When a Si dangling bond (backed by three C) near the interface of SiO2 on 4H-SiC(1-100) (0.2 Å into the 4H-SiC from interface 1, total charge 0, reaction: Si• + HF → Si-F + H) is calculated with r2SCAN (remark: one path at one site in one model; the released atom ends up bonded, not free; a higher saddle may be missing; the products have a lower arrangement; only H's modes are counted, with one too many at the saddle; not checked against measurements), the zero-point energy of the transition state minus that of the reactant state, with hydrogen is -0.005 eV, the zero-point energy contribution to the forward reaction barrier for deuterium is -0.004 eV, the ZPVE correction to the reverse reaction barrier with H is -0.015 eV, the change in reverse barrier height due to zero-point energy, D case is -0.011 eV, the ZPE correction to the reaction energy (H) is 0.010 eV and the zero-point energy contribution to ΔE of reaction, with deuterium is 0.007 eV.